Computed values

Compound	Symmetry	Theory	V_zz(Ba) [×10²¹ V/m²]	η of the EFG at Ba	Modulus of the barium nuclear quadrupole coupling e²Qq/h [MHz]	Highest NQR transition frequency for Ba [MHz]
BaTi5O11	P2_1/c	DFT (r2SCAN)	3.86	0.43	22.0	11.3